First-principles data

When Sr$_2$EuSbO$_6$ (P2$_1$/c) is calculated with r²SCAN, the heat of formation is -2.74 eV per atom.

We ran the bands' velocities (r2SCAN, with PBEsol's spin-orbit correction) on the thallium tin selenide TlSn$_2$Se$_3$ (P-3m1) (spin-orbit: if heavy) and found that its bare plasma frequency from the r2SCAN functional, after any correction for spin-orbit effects is 3.53 eV.